Calculated properties

Crystal & Symmetry & System & Functional & Remark & Result \\
\hline
V_O defect in the interface region of HfO$_{2}$ on GaAs(110) & - & 0.8 Å into the amorphous HfO2 from interface 1, the upper (110) face of GaAs against HfO2, at a site bonded to 1 Ga + 2 Hf & DFT-HSE06 & one site in one model; one charge is only metastable; this method missed its lab check & thermodynamic charge transition level ε(+1/0) referenced to the GaAs valence band maximum -0.28 eV; distance below the GaAs CBM of the Fermi level at which charge states +1 and 0 have equal formation energy 1.53 eV; thermodynamic transition level ε(+1/0) relative to the valence band maximum of amorphous HfO$_{2}$ 3.20 eV; depth of the (+1/0) defect level below the conduction band edge of amorphous HfO$_{2}$ 2.35 eV \\
volume diffusion of Co in fcc Rh & - & - & DFT-r2SCAN & this method missed its lab check & activation energy for diffusion (including any defect formation energy) 3.44 eV \\
one Rh solute atom at a top-plane substitutional site of the Mo(321) stepped surface & - & - & rev-vdW-DF2 & this method missed its lab check on pure metals & reaction energy ΔE for host + Rh(s) → Rh-substituted host + Mo(s) -0.69 eV; impurity segregation energy, E(this site) − E(same site type 4.0 Å deep) -1.16 eV \\
gaseous Cu(nacnac)(OH2) & - & name: aqua(N,N'-dimethyl-2,4-pentanediiminato)copper & binary-encounter-Bethe (BEB) theory on Hartree-Fock orbitals with an ωB97M-V threshold & not checked against measurements & electron-impact total ionization cross section (TICS) at 8 eV 0.613 Å²; electron-impact total ionization cross section (TICS) at 10 eV 1.36 Å²; electron-impact total ionization cross section (TICS) at 12 eV 2.26 Å²; electron-impact total ionization cross section (TICS) at 15 eV 4.13 Å²; electron-impact total ionization cross section (TICS) at 20 eV 9.03 Å²; electron-impact total ionization cross section (TICS) at 30 eV 16.9 Å² \\
cubic diamond (carbon) & - & $\mathrm{B_{C}}$–$\mathrm{Mg_{C}}$ center, Cs configuration, almost trigonal C3v, q = 0 & RPBE at r2SCAN's lattice & - & average distance between the defect B atom and 3 neighboring C atoms 1.518 Å \\
a shorted capacitor of wurtzite Al0.75Y0.25N (0001) between N-ended HfN(111) electrodes & - & 8 cation planes thick, ordered alloy with zigzag chains of the rarer cation, rock-salt HfN strained to fit the film, abrupt single-domain model, at the interface that the polarization points away from & r2SCAN+rVV10 & not checked against measurements; an electrode reconstructed; the film reconstructed here & N(film)–Hf(electrode) contacts per unit interface area 10.7 per nm²; d$_{min}$(N_film–Hf_electrode) 2.08 Å; average N(film)–Hf(electrode) contact distance 2.14 Å; Y(film)–N(electrode) contacts per unit interface area 2.7 per nm²; d$_{min}$(Y_film–N_electrode) 2.28 Å; average Y(film)–N(electrode) contact distance 2.28 Å \\
hydroxylated bixbyite In2O3(111), with 3.4 bridging OH per nm² & - & reaction O-H* + InMe2(dmp) → O-InMe2* + NMe2Pr (first ligand exchange; dmp = 3-dimethylaminopropyl), 1.78 nm² cell & transition-state theory on HSE06-D3(BJ)//r2SCAN+rVV10 & r2SCAN+rVV10 missed its lab check on barriers; a higher saddle may lie on the way & log10[k(100 °C)/s⁻¹], starting from the adsorbed state 1.0; log10[k(200 °C)/s⁻¹], starting from the adsorbed state 3.4; log10[k(300 °C)/s⁻¹], starting from the adsorbed state 5.0; log10[k(400 °C)/s⁻¹], starting from the adsorbed state 6.0 \\
P42/nmc tetragonal HfO$_{2}$ containing 6.25% yttrium and 6.25% tantalum on the metal sites & - & 0% biaxial strain relative to the polar phase's (001) plane, lowest-energy orientation for this phase, one Hf$_{28}$Y$_{2}$Ta$_{2}$O$_{64}$ SQS cell & r2SCAN+rVV10 & the tetragonal cell is distorted, and is tetragonal only on average & mean bond distance of Y to its bonded neighbours 2.302 Å; Hf effective coordination number 6.4; mean bond distance of Ta to its bonded neighbours 1.958 Å \\
reaction SiH$_{2}$I$_{2}$* → SiHI$_{2}$* + H* on Si-terminated MnP-type RhSi(011) (axes b < a < c) precovered with 8.8 Cl per nm² & - & in-plane cell area 1.58 nm² & harmonic transition-state theory on optB88-vdW//rev-vdW-DF2 & the same calculation in rev-vdW-DF2 missed its lab check on clean surfaces' barriers; no saddle, and the path may rise further & lg(k$_{fwd}$/s⁻¹) at 200 °C 8.0; lg(k$_{fwd}$/s⁻¹) at 300 °C 8.9; lg(k$_{fwd}$/s⁻¹) at 400 °C 9.5; base-10 logarithm of the per-site reverse rate constant in s⁻¹ at 300 °C and unit coverages 1.1 \\
Si$_{3}$H$_{8}$* → SiH$_{3}$SiH$_{2}$SiH$_{2}$* + H* on Si-terminated C54-TiSi$_{2}$(111) with preadsorbed C$_{6}$H$_{6}$ at 1.7 nm⁻² & - & in-plane cell area 1.82 nm² & rev-vdW-DF2 & the saddle is mainly another motion than the bond's breaking & stretched Si-H bond length in the TS geometry (bond breaking) 1.58 Å; rigid-slab imaginary frequency at the first-order saddle point, given as a positive number 48 cm⁻¹; q$_{Bader}$(ads) at the TS -0.71 e \\
cobalt disilicide & Fm$\bar{3}$m, #225 & (111) cleavage through a layer of substitutional Fe on Co sites, fluorite-type structure, 2.05 Fe per nm² (1 per 4 primitive surface cells), charge-neutral cell, cleaved between atomic planes 1.53 Å apart, Si-terminated on both sides & RPBE on rescaled r2SCAN geometries & not checked against measurements; may be of another magnetic state & change in rigid work of separation per Fe atom relative to the pure crystal -0.06 eV; maximum traction under rigid separation (estimated at the r2SCAN peak-traction opening) 25.1 GPa; relative change in cohesive strength vs. the pure crystal (estimated at the r2SCAN peak-stress separation) -0.4 % \\
diniobium nitride & P$\bar{3}$1m, #162 & C at a vacancy trap on the Nb sublattice, C adjacent to 5 Nb and 2 N, including the cost of creating the vacancy, diamond as C source, elemental reservoir for the removed Nb & r2SCAN+rVV10 on rescaled r2SCAN geometries & not checked against measurements; a site further from the vacancy may bind it more & solution energy without ZPE correction 2.57 eV \\
fluorine-terminated m-HfO$_{2}$(001) with a bridging F density of 7.6 nm⁻² & - & surface Hf atom (bonded to 4 O and 2 F, and to N of the adsorbate; 1.0 Å below the adsorbate-free surface's top heavy atom) beside intact adsorbed pyridine, coverage = 0.95/nm2 & HSE06 ΔSCF on r2SCAN+rVV10 geometries & its lab check passed, but had no case like this; one of several forms of this termination; the surface is metastable, as it has a lower form; less sure for a transition metal in a compound & Hf 4f7/2 binding energy shift relative to the substrate peak 0.02 eV \\
bimolecular gas-phase exchange Al(CH$_{3}$)$_{2}$Cl + BCl$_{3}$ → Al(CH$_{3}$)Cl$_{2}$ + BCl$_{2}$CH$_{3}$ & - & - & r2SCAN-D4//ωB97X-D3(BJ) & not checked against measurements & ΔH‡(298 K) relative to separated reactants on the singlet surface 4.4 kJ mol⁻¹ \\
Si$_{3}$H$_{8}$(ads) → SiH$_{3}$SiH$_{2}$(ads) + SiH$_{3}$(ads) on Mo$_{3}$Si(110) (Si termination, F precoverage 14.8 nm⁻²) & - & in-plane cell area 1.35 nm² & harmonic transition-state theory on rev-vdW-DF2 & this method missed its lab check on clean surfaces' barriers; the layer has a lower arrangement that the search missed; the surface itself rearranges; counts from the reactant's rearranged layer; the top may be too high, as its layer is in a higher form than the reactant's; may include a further rebuilding of the surface; the barrier may be too low, as DFT didn't follow the whole path; an earlier saddle may be higher & log10 of the probability of reaction per impinging gas molecule at 300 °C, provided the layer does not block it -29.9 \\
Si(100)(2×1) with two Cl atoms per dimer (one on each Si) & - & etch step (*Si)2(*SiCl)SiCl + Cl2(g) → (*Si)2SiCl2 + *SiCl2 (Cl2 breaking the Si-Si dimer bond; biaxially strained by +2%), simulation cell of 1.23 nm² & HSE06-D3(BJ)//r2SCAN+rVV10 & its k-points omit Γ, so the gap may be too wide & calculated E$_{gap}$ (thin slab, incl. surface states, before reaction) 1.91 eV; slab HOMO energy vs. vacuum before the reaction step -6.67 eV; position of the slab's lowest empty level prior to reaction, with the vacuum level set to zero -4.76 eV; calculated energy gap E$_{g}$ of the thin slab with its surface states after reaction, before product desorption 2.02 eV \\
clean Cu(111) surface & - & C atom (in C11H10Co2O5; bonded to H, C and 2 Co) of the adsorbed product of the step CCTBA → CO* + C11H10Co2O5* (CCTBA dissociates at its Co-C bond), coverage = 1.14/nm2 & r2SCAN on r2SCAN+rVV10 geometries & the product may have lower forms & net Bader charge of the carbon atom in the ground state -0.31 e; QTAIM charge of C in the presence of the core hole, including the hole's charge -1.26 e; extra electrons in the adsorbate's Bader volumes with the core hole relative to the ground state (overestimate of charge transfer) 0.88 \\
Al8SbAs7 & F-43m & Cl on Sb's site, an ordered alloy & r2SCAN with HSE06 band edges & a charge may not be stable; unreliable, as a larger cell changes the relaxation energy greatly & reorganisation energy λ for hole capture by a centre of charge +1 0.34 eV; mean phonon energy ħω for hole capture at q = +1 28 meV \\
initially bare 4H-SiC(11$\bar{2}$0) after adsorption of 11.2 Cl per nm² & - & removal of one surface atom as SiCl4(g), surface area of 1.07 nm² per cell & RPBE//r2SCAN+rVV10 & not checked against measurements; a rebuilt layer, which a real surface needn't reach; an upper bound & energy of removal at the most favourable site found, using surface ligands where any are needed 0.25 eV \\
wurtzite gallium(III) nitride & P6$_{3}$mc, #186 & $\mathrm{W_{Ga}}$ defect, charge +1, spin 1, about C3v symmetry, nucleus: N with 4 Ga at 1.94 to 1.95 Å, 4.99 Å from the atom with the most spin, mean of 3 alike & r2SCAN on HSE06 geometries & - & ¹⁴N nuclear quadrupole coupling constant 0.15 MHz; atomic spin population (Voronoi partitioning) 0.005 electrons \\
hydroxylated wurtzite ZnO(0001) (5.6 bridging OH/nm²) & - & surface Zn atom (bonded to 4 O; 1.3 Å below the adsorbate-free surface's top heavy atom; Zn-O 1.98 to 2.10 Å) beside the adsorbed product of the step OH* + AcOH → OAc* + H2O, coverage = 0.92/nm2 & r2SCAN ΔSCF on r2SCAN+rVV10 geometries & the slab has an unscreened polarization field; the product may have lower forms & final-state relaxation term in BE(Zn 2p3/2) − BE(substrate Zn 2p3/2) 0.22 eV \\
theta-aluminium oxide & - & $\mathrm{Ar_{i}}$ defect, in the most stable geometry along its diffusion pathway & DFT-PBEsol & not checked against measurements & Ω$_{rel}$ at q = 0 18.6 Å³ \\
nitrided SiO2 on the polar faces of 4H-SiC & - & Si atom (bonded to 3 C at 1.97 to 2.01 Å; 3.0 Å from the defect's centre; 0.5 Å into the 4H-SiC from the interface at the Si face (0001) of 4H-SiC) at an O vacancy with added H (charge -1; 1.6 Å into the amorphous SiO2 from the interface at the Si face (0001) of 4H-SiC) in a stack & HSE06 ΔSCF & atoms' shifts narrowly missed their lab check; one small model of the interface; a lower structure may be missing; the frozen core made Si's shifts 12% too large in test molecules & shift in the silicon 2p core-electron binding energy from its mean inside the pristine 4H-SiC -2.26 eV \\
α-cristobalite SiO$_{2}$(101) surface with 2.4 OSi(CH3)3 and 2.4 OH groups per nm² & - & C atom (in a molecule with no bond to the surface; bonded to 3 H and N; one of 4 alike) of intact adsorbed Zr(NEtMe)4, coverage = 0.61/nm2 & HSE06 ΔSCF on r2SCAN+rVV10 geometries & not checked against measurements; one of several forms of this termination & carbon 1s core-level binding-energy shift relative to gas-phase TEMAZ C bonded to 3 H and N, averaged over 4 atoms -0.78 eV \\